{"formula": "clean tungsten (110) surface", "case": "reaction [C8H17S]* + Hf(NMe2)4 → NMe2* + [C8H17S]Hf(NMe2)3 (Hf(NMe2)4 = tetrakis(dimethylamido)hafnium) at a full inhibitor layer of 1-octanethiol (bound by OctSH → C8H17S* + ½ H2; 6.1 per nm²), 1.48 nm² of surface per supercell", "xc": "rev-vdW-DF2//r2SCAN+rVV10", "remark": "not checked against measurements; an inhibitor lifts off the surface, over an unknown barrier; from a constrained structure, not a true saddle", "ETS relative to the separated reactants [eV]": 10.41, "reaction barrier from the adsorbed state [eV]": 10.85}
{"formula": "amorphous HfO2 with 6.7 OH per nm²", "case": "reaction O-H* + Hf(NMe2)4 → O-Hf(NMe2)3* + HNMe2 (Hf(NMe2)4 = tetrakis(dimethylamido)hafnium) at a full inhibitor layer of butyltrihydroxysilane (bound by Si(nBu)(OH)3 + OH* → SiC4H11O3* + H2O; 4.2 per nm²), 1.19 nm² cell", "xc": "ωB97M-V//r2SCAN+rVV10", "remark": "not checked against measurements; from a constrained structure, not a true saddle; one patch of a glass that a learned potential made; other bonds change too; the reference layer relaxed to a lower form", "ETS relative to the separated reactants [eV]": 5.00, "reaction barrier from the adsorbed state [eV]": 5.83, "change in transition-state energy on inhibition, inhibited minus uninhibited, most favourable site on each surface [eV]": 7.13}
{"formula": "O-terminated TiN(111) with 1 ML O on the sites of the next N layer and H on 1/3 of the O atoms", "case": "reaction CoCp(CO)2 → Co(C5H5)(CO)* + CO (CoCp(CO)2 = dicarbonyl(cyclopentadienyl)cobalt), 0.93 nm² of surface per supercell", "xc": "r2SCAN+rVV10", "remark": "a structure isn't fully relaxed", "partial charge of the reacting O atom at the transition state from Bader analysis [e]": -1.27, "partial charge of the reacting Co atom at the transition state from Bader analysis [e]": 0.80, "partial charge of the reacting C atom at the transition state from Bader analysis [e]": 1.00}
{"formula": "methylated a-SiO2 representing SiOCH, with surface densities of 2.8 nm⁻² for Si-CH3 and 1.4 nm⁻² for OH", "case": "reaction O-H* + Ru(EtCp)(dmpd) → O-Ru(EtCp)* + Hdmpd (Ru(EtCp)(dmpd) = (2,4-dimethylpentadienyl)(ethylcyclopentadienyl)ruthenium) at a full inhibitor layer of bis(dimethylamino)dimethylsilane (bound by SiMe2(NMe2)2 + H* → SiC4H12N* + C2H7N; 0.7 per nm²), 10 Pa gas pressure, 1.45 nm² cell", "xc": "transition-state theory on rev-vdW-DF2//r2SCAN+rVV10", "remark": "not checked against measurements; a spectator ligand has slipped on or left its metal; from a constrained structure, not a true saddle; one patch of a glass that a learned potential made; the slab may have a lower form; the top may be a constrained point on the way into the layer; with estimated vibrations", "log10 of the site-normalised net rate (s⁻¹) at 350 °C, parallel reactions not considered": -11.3}
{"formula": "clean ruthenium (0001) surface", "case": "bis(2,4-dimethylpentadienyl)ruthenium adsorbed on a full inhibitor layer of (dimethylamino)trimethylsilane (bound by SiMe3(NMe2) → SiC5H14N* + ½ H2; 1.9 per nm²), 1.57 nm² of surface per supercell", "xc": "optB88-vdW//r2SCAN+rVV10", "remark": "not checked against measurements", "non-dissociative adsorption energy (negative if bound) [eV]": -0.85}
{"formula": "clean copper (111) surface", "case": "bis(ethylcyclopentadienyl)ruthenium adsorbed on a full inhibitor layer of 1,3-diisopropylimidazol-2-ylidene (bound by IiPr → IiPr*; 1.3 per nm²), less one molecule per cell,, 1.48 nm² of surface per supercell", "xc": "transition-state theory on optB88-vdW//r2SCAN+rVV10", "remark": "not checked against measurements; with estimated vibrations", "molecular desorption activation energy from the local Arrhenius slope at 250 °C [eV]": 1.25, "log10 of the molecular desorption rate constant in s⁻¹ at 150 °C": 3.3, "log10 of the molecular desorption rate constant in s⁻¹ at 250 °C": 6.2, "log10 of the molecular desorption rate constant in s⁻¹ at 350 °C": 8.1}